Computed values

Q: What does PBE give for ZrVMn (space group Imma, orthorhombic) (+0.75% axial strain in the [010] direction)?
A: The calculated E_gap is 0.00 eV.

Q: What does GFN1-xTB (tight binding) give for RuCo2NiSi8 (space group Pmmm, orthorhombic) (biaxially strained by +1.5% in the (001) plane, cell otherwise fixed)?
A: The ΔE vs. the undeformed cell is 6.264 meV/atom and the mean in-plane normal stress in the tension-positive convention is 4.336 GPa.

Q: What does PET-MAD-S 1.6 (machine-learned potential) give for ZrWC (space group P42/mcm)?
A: The heat of formation is 0.08 eV per atom.

Q: What does r²SCAN give for GaAl2Sb3 (space group I-4m2) (+0.5% uniaxial strain along [001])?
A: The reciprocal of the direction-averaged inverse hole effective mass is 0.157 m_0.